{"formula": "polar Pca2₁ phase of ZrO₂ with 6.25 cat.% Sn", "case": "0 GPa, one Zr₃₀Sn₂O₆₄ quasirandom supercell, spatially uniform +P to −P switching, tetragonal pathway", "xc": "HSE06 on r²SCAN+rVV10 geometries", "remark": "not checked against measurements", "switching barrier [meV per formula unit]": 37.7}
{"formula": "wurtzite Ga0.75Sc0.25N with In on 12.5% of the cation sites", "case": "stress-free, one quasi-random Ga30Sc12In6N48 cell, uniform polarization reversal through the layered hexagonal structure", "xc": "r²SCAN", "remark": "not checked against measurements", "switching barrier [meV per formula unit]": 258.2, "energy of the reversed state relative to the start, with the dopants left in place [meV per formula unit]": 4.0, "spontaneous polarization (half the charge switched along c) [μC/cm²]": 118.0}
{"formula": "polar orthorhombic (Pca21) ZrO₂ with In on 3.12% of the cation sites and Ta on 3.12% of the cation sites", "case": "cell relaxed to zero stress, single Zr₃₀InTaO₆₄ SQS, all units switched together through Pbcm, oxygen penetrating the cation planes", "xc": "r²SCAN", "remark": "not checked against measurements", "switching barrier [meV per formula unit]": 142.9, "energy of the reversed state relative to the start, with the dopants left in place [meV per formula unit]": -0.2, "spontaneous polarization (half the charge switched along c) [μC/cm²]": 68.3}
{"formula": "polar orthorhombic (Pca21) Hf₀.₅Zr₀.₅O₂ with Sc on 12.5% of the cation sites and Ta on 12.5% of the cation sites", "case": "cell relaxed to zero stress, single Hf₁₂Zr₁₂Sc₄Ta₄O₆₄ SQS, all units switched together through Pbcm, oxygen penetrating the cation planes", "xc": "r²SCAN", "remark": "not checked against measurements", "switching barrier [meV per formula unit]": 152.5, "energy of the reversed state relative to the start, with the dopants left in place [meV per formula unit]": 0.8, "spontaneous polarization (half the charge switched along c) [μC/cm²]": 69.3}
{"formula": "polar orthorhombic (Pca21) HfO2 with Al on 6.25% of the cation sites and compensating vacancies on 1.56% of the O sites", "case": "stress-free, one quasi-random Hf30Al2O63 cell, lowest unconstrained path found for polarization reversal in 32 formula units", "xc": "DFT-LDA", "remark": "not checked against measurements; may be too low; the saddle is unconfirmed", "switching barrier [meV per formula unit]": 38.8}
{"formula": "Al–Ge co-doped polar o-phase ZrO₂ (Pca2_1) with Al on 6.25% and Ge on 3.12% of cation sites, compensated by vacancies on 1.56% of O sites", "case": "cell relaxed to zero stress, single Zr₂₉Al₂GeO₆₃ SQS, all units switched together through Pbcm, oxygen penetrating the cation planes", "xc": "DFT-LDA", "remark": "not checked against measurements; the polar phase is strongly distorted", "switching barrier [meV per formula unit]": 141.6, "energy of the reversed state relative to the start, with the dopants left in place [meV per formula unit]": 18.7, "spontaneous polarization (half the charge switched along c) [μC/cm²]": 79.2}
{"formula": "wurtzite Al₀.₆₇Sc₀.₃₃N with 8.33% La on the cation sublattice", "case": "(0001) layer under equibiaxial strain of -1%, one Al₂₈Sc₁₆La₄N₄₈ special quasi-random cell, domain-wall-free polarity inversion through the h-BN-like layered structure", "xc": "r²SCAN", "remark": "not checked against measurements", "switching barrier [meV per formula unit]": 374.8, "energy of the reversed state relative to the start, with the dopants left in place [meV per formula unit]": 11.0, "spontaneous polarization (half the charge switched along c) [μC/cm²]": 110.5}
{"formula": "polar o-HfO₂ with 3.12% of the cations replaced by Ca and 1.56% of the O sites left vacant as compensation", "case": "(111)-oriented film at -1% biaxial strain, single Hf₃₁CaO₆₃ special quasirandom structure, lowest unconstrained polarization-switching path found for 32 formula units", "xc": "r²SCAN", "remark": "not checked against measurements", "switching barrier [meV per formula unit]": 40.1}